Calculated properties

Tetrakis(ethylmethylamido)hafnium adsorbed on a full inhibitor layer of (dimethylamino)trimethylsilane (bound by SiMe3(NMe2) → SiC5H14N* + ½ H2; 2.0 per nm²), less one molecule per cell, on bare (110) face of tungsten (in-plane cell area 1.48 nm²) was studied in r2SCAN+rVV10, where its nearest-neighbor distance from the molecule's Hf to surface W equals 3.16 angstrom, its nearest-neighbor distance from the molecule's N to surface W equals 2.27 angstrom, its height of the precursor Hf atom above the topmost heavy atom of the undisturbed layer equals -1.9 angstrom and its net Bader charge of the adsorbed molecule equals -0.31 e.